formula; case; theory; remark; result
protolysis reaction Al(CH3)2Cl(g) + (CH3)2NNH2(g) → Al(CH3N(CH3)NH)(CH3)Cl(g) + CH4(g); -; r²SCAN-D4//ωB97X-D3(BJ); -; reaction enthalpy ΔHr (298 K) -116.0 kJ mol⁻¹
Ga2O3 in the amorphous state; reaction Ga-O + NH3 → Ga-NH2 + H-O of one molecule with one Ga-O bond, at one 1.79 Å bond picked for a low transition state and for a low product, with the attacked Ga bonded to 4 O, and the leaving O to 2 Ga at an angle of 103° to the bond, before the molecule comes; r²SCAN+rVV10; a learned potential made the glass; "atoms-in-molecules (AIM) charge on the Ga undergoing attack 1.90 e; net atomic charge of the leaving O from Bader analysis -1.23 e"
Zn-Se bond breaking by acid hydrolysis (H3O⁺, aqueous) in the Zn(OH)(H2O)2-SeH cluster model of ZnSe; 3 additional explicit water molecules, 1 M etchant, hydrolysis; ωB97M-V/C-PCM//B3LYP-D4; "this method missed its lab check; includes the metal's uptake of water; the metal may hold too few waters"; "Gibbs free energy of association of the separated reactants into the reactant complex at 25 °C -55.2 kJ mol⁻¹; ΔGTS relative to the free reactants for Zn–Se bond scission at 25 °C -4.4 kJ mol⁻¹; Gibbs free energy change from the separated reactants to the product complex at 25 °C -24.7 kJ mol⁻¹"
hydroxylated m-HfO2(-111) slab with 2.3 singly coordinated and 2.3 bridge-bonded OH groups per nm² of surface; "C atom (in a molecule with no bond to the surface; bonded to H, 2 C and Ru; one of 8 alike) of intact adsorbed Ru(EtCp)2, adsorbed at a surface density of 0.76 × 10¹⁴ per cm²"; HSE06 ΔSCF on r²SCAN+rVV10 geometries; not checked against measurements; core-level C 1s binding-energy shift (relative to C bonded to H, 2 C and Ru in gaseous Ru(EtCp)2, a mean over 8 such atoms) -0.28 eV